Calculated properties

Formula; Method; Result
CH3C(C)NCHC adsorbed on Ni(111); rev-vdW-DF2; "shortest C-Ni distance (adsorbate C, surface Ni) 1.85 Å; length of the longest C-C bond within the adsorbed species 1.50 Å; longest intra-adsorbate C-N bond length 1.35 Å"
CH3NHC adsorbed on δ-Ni2Si(100) (b < a < c setting) with Ni termination; rev-vdW-DF2; "shortest C-Ni distance (adsorbate C, surface Ni) 1.89 Å; shortest C-Si distance (adsorbate C, surface Si) 1.91 Å; shortest N-Ni distance (adsorbate N, surface Ni) 2.03 Å; longest intra-adsorbate C-N bond length 1.48 Å; N-H bond length of the adsorbed species 1.02 Å; C-H bond length of the adsorbed species 1.10 Å"